Computed values

When half-Heusler lithium zinc arsenide [F-43m] is calculated with HSE, the lattice parameter a is 5.932 angstrom, the density is 4.684 g/cc, the mean nearest-neighbour distance is 2.569 angstrom and the minimum atomic pair distance r_min is 2.569 angstrom. Experimentally, LiZnAs (F-43m) has a = 5.92 Å (antifluorite type) and a density of 4.58 g/cm³ (zincblende).